{"formula": "H_i near the a-HfO₂/a-InGa₃Zn₂O₈ interface", "case": "3.8 Å inside a-HfO₂ from interface 2, coordinated by 1 O (q = +1) or 3 Hf (q = -1)", "xc": "HISS", "remark": "one site in one model; a metastable level in HSE06; includes a wider rearrangement of the stack; the same calculation in HSE06 missed its lab check", "Et − Ev (0/-1), a-InGa₃Zn₂O₈ [eV]": 2.40}
{"formula": "missing O atom with N added, near the boundary of amorphous Al₂O₃ on amorphous InGa₃Zn₂O₈", "case": "within non-crystalline InGa₃Zn₂O₈, 1.1 Å from interface no. 1", "xc": "r2SCAN meta-GGA", "remark": "one site in one model; a metastable level in HSE06; the glass itself may hold the carrier; includes a wider rearrangement of the stack; an unsure charge correction; its depth differs with its charge; the same calculation in HSE06 missed its lab check", "Et − Ev (+4/+3), a-InGa₃Zn₂O₈ [eV]": 0.62}